Q: What does r2SCAN with hybrid band edges give for amorphous Si0.7Sc0.3O1.59N0.18 on GaN (remark: a learned potential made the glass)?
A: The hole barrier is 1.15 eV.

Q: What does r2SCAN with HSE06 band edges give for a W3Tc electrode on amorphous ZrO2 (remark: a learned potential made the glass; doubtful)?
A: The hole barrier is 3.85 eV.